Simulation summary

Si dangling bond backed by two C and one N near the nitrided SiO2/4H-SiC(11-20) interface, 0.6 Å into the 4H-SiC from interface 1, total charge 0, reaction: Si-H + NH3 → Si-NH2 + H2 by r2SCAN + harmonic transition-state theory (remark: one path at one site in one model; the bonds that change differ from those named; only H's modes are counted, with one too many at the saddle; no tunnelling; not checked against measurements) → deuterium kinetic isotope effect (k_H/k_D) on the forward rate constant at 125 °C 1.1, deuterium kinetic isotope effect (k_H/k_D) on the forward rate constant at 400 °C 1.0, H/D KIE for the reverse step at 125 °C 0.4, H/D KIE for the reverse step at 400 °C 0.8